| Compound | Symmetry | System | Functional | Peak thermoelectric power factor per relaxation time at room temperature [×10¹⁰ W/(m K² s)] | Peak thermoelectric power factor per relaxation time at 600 K [×10¹⁰ W/(m K² s)] | Peak thermoelectric power factor per relaxation time at 900 K [×10¹⁰ W/(m K² s)] |
|---|---|---|---|---|---|---|
| cubic mercury cadmium selenide HgCd3Se4 | P-43m, no. 215 | hole-type charge carriers | HSE06+SOC | 6.2 | 23 | 50 |